* Ta3Si4 in I4/mmm: r²SCAN theoretical density 10.27 g/cc, decomposition energy (negative if stable) 193 meV/atom, atomization energy per atom 6.41 eV atom⁻¹, density of states at the Fermi level 0.38 per eV per atom
* Zn2Ta2O7 in P-1: r²SCAN theoretical density 7.32 g/cc, atomization energy per atom 6.11 eV atom⁻¹
* Sc2InS in R-3m: r²SCAN theoretical density 4.71 g/cc, decomposition energy (negative if stable) 23 meV/atom, atomization energy per atom 4.67 eV atom⁻¹, density of states at the Fermi level 0.50 per eV per atom
* TiNb2C3 in C2/m: r²SCAN theoretical density 6.85 g/cc, decomposition energy (negative if stable) -2 meV/atom, atomization energy per atom 7.50 eV atom⁻¹, density of states at the Fermi level 0.31 per eV per atom
* BaGa2As2 in P21/c: r²SCAN+rVV10 theoretical density 5.56 g/cc, decomposition energy (negative if stable) -31 meV/atom, atomization energy per atom 3.69 eV atom⁻¹; vs measured: BaGa2As2 (phase not stated): density 5.53 g/cm³ (200 K, calculated from X-ray cell)
* AlGe in P-1: r²SCAN theoretical density 3.91 g/cc, decomposition energy (negative if stable) 49 meV/atom, atomization energy per atom 3.69 eV atom⁻¹, density of states at the Fermi level 0.02 per eV per atom
* ZrNb5C5 in Cm: r²SCAN theoretical density 7.42 g/cc, decomposition energy (negative if stable) -7 meV/atom, atomization energy per atom 7.65 eV atom⁻¹, density of states at the Fermi level 0.29 per eV per atom
* Hf7As4 in C2/m: r²SCAN theoretical density 12.22 g/cc, decomposition energy (negative if stable) 5 meV/atom, atomization energy per atom 6.04 eV atom⁻¹, density of states at the Fermi level 0.44 per eV per atom
* Y2PtSe in Cmcm: optB86b-vdW theoretical density 8.16 g/cc, decomposition energy (negative if stable) 5 meV/atom, density of states at the Fermi level 0.64 per eV per atom
* CaGaH5 in P21: r²SCAN theoretical density 2.06 g/cc, decomposition energy (negative if stable) 52 meV/atom, atomization energy per atom 2.62 eV atom⁻¹
* RaCoO2 in Cmcm: r²SCAN theoretical density 7.89 g/cc, decomposition energy (negative if stable) -45 meV/atom, atomization energy per atom 4.92 eV atom⁻¹
* Ba3Pt2Zn2As4 in C2/m: r²SCAN theoretical density 7.60 g/cc, decomposition energy (negative if stable) 107 meV/atom, atomization energy per atom 3.81 eV atom⁻¹, density of states at the Fermi level 0.21 per eV per atom
* Mg4VO5 in I4/m: r²SCAN+U+rVV10 theoretical density 4.02 g/cc, decomposition energy (negative if stable) 11 meV/atom
* Ti2In2N in R-3m: r²SCAN theoretical density 6.84 g/cc, decomposition energy (negative if stable) 35 meV/atom, atomization energy per atom 4.72 eV atom⁻¹, density of states at the Fermi level 0.56 per eV per atom
* Er2HfS5 in Pnma: HSE06 theoretical density 7.08 g/cc, decomposition energy (negative if stable) 31 meV/atom
* CoNiSi in Pnma: r²SCAN theoretical density 7.59 g/cc, decomposition energy (negative if stable) 6 meV/atom, atomization energy per atom 5.08 eV atom⁻¹, density of states at the Fermi level 0.34 per eV per atom